formula	symmetry	system	method	remark	on-site IFC of Li (softest axis) [eV/Å²]	Li self-force constant in the principal direction of intermediate stiffness [eV/Å²]	Li self-force constant along the stiffest principal axis [eV/Å²]
4H-SiC	P63mc	Li on the Si site, 4H polytype, quasi-cubic (k) Si site, neutral, 3 unpaired electrons	DFT-HSE06	from a small supercell, whose images affect the defect strongly	3.9	5.2	5.4